First-principles data

Calculations on La substituting for Ca (6-fold site) in Ca4PdO6 [R-3c] (1 in 16) with AM05 (remark: doubtful: it includes the strain energy of another functional's geometry) yield a substitution energy E_sub of -0.05 eV.
With r²SCAN, we obtain for the (110) facet of cubic GaNiPdTi [F-43m, no. 216] (film thickness 6.4 Å) a mean nearest-neighbour distance of 2.529 Å, a separation of the film's two opposite outermost atomic planes of 4.291 Å and a minimum atomic pair distance r_min of 2.447 Å.
With r2SCAN-L, we obtain for a neutral Pt-on-Cu antisite in tetragonal AlCuPt2 [I4/mmm, no. 139] (32-atom supercell, elemental reference states) (remark: doubtful: it includes the strain energy of another functional's geometry) a ΔEf of 0.80 eV.
Calculations on the (10-10) facet of rhombohedral HfMgAs2 [R-3m, no. 166] (film thickness 5.5 Å) with TM yield a VBM depth below vacuum of 4.10 eV.
Calculations on Mo substituting for Ti in Zn2TiO4 [P4322] (1 in 4) with HSE06 (remark: doubtful) yield a theoretical maximum gap around the Fermi energy of 1.914 eV. In experiments on undoped Zn2TiO4 (cubic inverse spinel, Fd-3m), the optical gap is 3.44 eV (direct Tauc plot, phase assigned within multiphase powder, diffuse reflectance Tauc plot).
Calculations on a neutral native Sn interstitial in orthorhombic Sn5In3 [Pmmm, no. 47] (supercell of 32 atoms, under tin-rich conditions) with r²SCAN (remark: doubtful: it includes the strain energy of another functional's geometry) yield a ΔEf of 1.18 eV.
Calculations on a (11-20)-cut slab of Cu3Sr (ca. 10 Å thick) with vdW-DF2 (remark: doubtful) yield a N(E) within ~0.2 eV of EF of 0.509 states/eV per atom.
Calculations on the (111) facet of cubic Ga2Mg6N [Fm-3m, no. 225] (film thickness 19.8 Å) with r²SCAN yield a theoretical band gap Eg of 0.00 eV.